Calculated properties

crystal	symmetry	theory	result
Na<sub>3</sub>VO<sub>4</sub>·3H<sub>2</sub>O	R3	DFT-r2SCAN	mean Bader charge (Na) 0.89 e; mean Bader charge (V) 2.24 e; mean Bader charge (O) -1.23 e; mean Bader charge (H) 0.62 e
Cs<sub>2</sub>TlSbF<sub>6</sub>	R3	DFT-r2SCAN	mean Bader basin volume (Cs) 37.3 Å³; mean Bader basin volume (Tl) 30.8 Å³; mean Bader basin volume (Sb) 17.4 Å³; mean Bader basin volume (F) 16.8 Å³
K<sub>2</sub>TeI<sub>6</sub>	P2<sub>1</sub>/c	r²SCAN+rVV10 shifted to the HSE06 gap	refractive index at long wavelengths 2.52; electronic permittivity 6.37; refractive index at 589 nm 3.07; birefringence at long wavelengths 0.024; birefringence at 589 nm 0.058; onset of direct absorption at 1 per μm 2.44 eV
YNi4Si	Cmmm	DFT-r2SCAN	elastic constant (C44) 65.0 GPa; elastic constant (C55) 91.2 GPa; elastic constant (C66) 65.6 GPa
La<sub>3</sub>Rh<sub>8</sub>Bi	R3m	DFT-r2SCAN	resistivity times mean free path along worst axis 22.7 ×10⁻¹⁶ Ω m²
Sc<sub>3</sub>HfAs<sub>4</sub>	Cmmm	DFT-r2SCAN	energy of formation -1.50 eV/atom
Sr<sub>2</sub>MnCrO<sub>6</sub>	Fm-3m	r²SCAN+U	mean Bader charge (Sr) 1.62 e; mean Bader charge (Mn) 2.02 e; mean Bader charge (Cr) 2.05 e; mean Bader charge (O) -1.22 e
Na<sub>6</sub>FeF<sub>8</sub>	Immm	r²SCAN+U	site moments (Fe) 3.48 μB
RbAg<sub>2</sub>HfCl<sub>8</sub>	P-1	r²SCAN+rVV10	energy of formation -1.55 eV/atom
AlZrBr<sub>7</sub>	Pc	r²SCAN+rVV10	electrons per atom (filled shells, Al 3p) 1.5; electrons per atom (filled shells, Zr 4d) 2.5; electrons per atom (filled shells, Br 4p) 5.3; band centre from the valence band top (filled shells, Br 4p) -1.45 eV
LaCdSnH	P4/nmm	DFT-r2SCAN	permittivity at 633 nm (ε1) 13; permittivity at 633 nm (ε2) 24
La<sub>2</sub>ZnSb	Amm2	r²SCAN+rVV10	largest spin moment within a sphere 0.21 μB
PuNiIr	Imma	DFT-r2SCAN	interband ε2 (3 eV) 18; interband ε2 (5 eV) 9.4
ErTiSi	P4/nmm	DFT-r2SCAN	field gradient Vzz (Ti) -0.86 ×10²¹ V/m²; field gradient's asymmetry (Ti) 0.00; quadrupole coupling size (Ti) 5.15 MHz; highest NQR line (Ti) 1.10 MHz; field gradient Vzz (Si) 0.35 ×10²¹ V/m²; field gradient's asymmetry (Si) 0.00
ordered Ta<sub>3</sub>Ga<sub>0.5</sub>Al<sub>0.5</sub>	R-3	DFT-r2SCAN	resistivity times mean free path along worst axis 10.1 ×10⁻¹⁶ Ω m²
LiPaCSe	R-3m	DFT-r2SCAN	mean Bader basin volume (Li) 3.5 Å³; mean Bader basin volume (Pa) 18.9 Å³; mean Bader basin volume (C) 15.2 Å³; mean Bader basin volume (Se) 34.7 Å³